Within hybrid DFT (HSE06), the $\mathrm{As_{Si}}$–$\mathrm{Sn_{Si}}$ center in alpha-quartz silicon(IV) oxide (P3$_{2}$21) (charge 0, spin 1/2, about C1 symmetry, nucleus: O with 1 Si at 1.62 Å and 1 As at 1.79 Å, 1.79 Å from the atom with the most spin) (remark: this charge is never the stable one) is found to have a l = 1 component of the spin population in the atom's PAW sphere of 0.156 electrons.

The point defect $\mathrm{Cr_{Hf}}$ in ordered Hf$_{0.5}$Zr$_{0.5}$O$_{2}$ (Pc) (polar orthorhombic phase, Hf and Zr in alternate (001) planes, charge -1, spin 3/2, about C1 symmetry, nucleus: O with 1 Cr at 1.94 Å and 2 Zr at 2.02 to 2.17 Å, 1.94 Å from the atom with the most spin) was studied in hybrid DFT (HSE06), where its l = 1 component of the spin population in the atom's PAW sphere equals -0.006 electrons.

The $\mathrm{Mg_{Hf}}$–$\mathrm{Ti_{Hf}}$ center in orthorhombic hafnium dioxide (Pca2$_{1}$) (charge -1, spin 1/2, about C1 symmetry, nucleus: O with 2 Hf at 2.00 to 2.08 Å and 1 Mg at 2.14 Å, 2.66 Å from the atom with the most spin) was studied in hybrid DFT (HSE06) (remark: this charge is never the stable one; the electron may be partly the host's own), where its l = 1 component of the spin population in the atom's PAW sphere equals 0.035 electrons.

The $\mathrm{Be_{Ga}}$–$\mathrm{Ca_{Ga}}$ center in monoclinic gallia (charge -1, spin 1/2, on the Ga site with 4 O at a mean 1.84 Å and the Ga site with 6 O at a mean 2.00 Å, about C1 symmetry, nucleus: O with 3 Ga at 1.84 to 1.95 Å, 2.76 Å from the atom with the most spin) was studied in hybrid DFT (HSE06), where its l = 1 component of the spin population in the atom's PAW sphere equals 0.016 electrons.

The $\mathrm{Cl_{O}}$–$\mathrm{La_{Al}}$ center in corundum (aluminium oxide) (charge 0, spin 1/2, about C1 symmetry, nucleus: O with 4 Al at 1.80 to 1.99 Å, 3.34 Å from the atom with the most spin) was studied in hybrid DFT (HSE06) (remark: this charge is never the stable one), where its l = 1 component of the spin population in the atom's PAW sphere equals 0.039 electrons.

The $\mathrm{Si_{B}}$–$\mathrm{V_{B}}$ center in h-boron nitride (P6$_{3}$/mmc) (at the measured lattice, charge -3, spin 1/2, about C1 symmetry, nucleus: N with 2 B at 1.43 Å and 1 Si at 1.80 Å, 1.8 Å from the atom with the most spin) was studied in hybrid DFT (HSE06), where its l = 1 component of the spin population in the atom's PAW sphere equals 0.027 electrons.

Within hybrid DFT (HSE06), the $\mathrm{S_{N}}$–$\mathrm{Si_{Al}}$ center in aluminium nitride (charge +1, spin 1/2, about Cs symmetry, nucleus: N with 1 Si at 1.77 Å and 3 Al at 1.91 to 1.94 Å, 1.77 Å from the atom with the most spin, mean of 2 alike) is found to have a l = 1 component of the spin population in the atom's PAW sphere of 0.038 electrons.

Within hybrid DFT (HSE06), the point defect $\mathrm{Co_{Hf}}$ in tetragonal hafnium(IV) silicate (I4$_{1}$/amd) (charge -3, spin 1, about C2v symmetry, nucleus: O with 1 Si at 1.59 Å, 1 Hf at 2.11 Å and 1 Co at 2.27 Å, 2.27 Å from the atom with the most spin, mean of 2 alike) is found to have a l = 1 component of the spin population in the atom's PAW sphere of 0.005 electrons.

Within hybrid DFT (HSE06), the point defect $\mathrm{Cr_{Zr}}$ in monoclinic zirconium oxide (charge -2, spin 2, about C1 symmetry, nucleus: O with 1 Cr at 2.00 Å and 2 Zr at 2.00 to 2.10 Å, 2.0 Å from the atom with the most spin) is found to have a l = 1 component of the spin population in the atom's PAW sphere of -0.008 electrons.

Within hybrid DFT (HSE06), the $\mathrm{Si_{Y}}$–$\mathrm{H_{i}}$ center in C-type yttrium(III) oxide (charge +1, spin 1/2, on the Y site with 6 O at a mean 2.28 Å, about C1 symmetry, nucleus: O with 1 H at 1.00 Å and 3 Y at 2.26 to 2.37 Å, 3.1 Å from the atom with the most spin) (remark: this charge is never the stable one) is found to have a l = 1 component of the spin population in the atom's PAW sphere of 0.073 electrons.

Cr on Ti's site in rutile TiO2 (P42/mnm) (charge +1, spin 1/2, about C1 symmetry, nucleus: O with 1 Cr at 1.84 Å and 2 Ti at 2.00 to 2.07 Å, 1.84 Å from the atom with the most spin) was studied in hybrid DFT (HSE06), where its l = 1 component of the spin population in the atom's PAW sphere equals -0.015 electrons.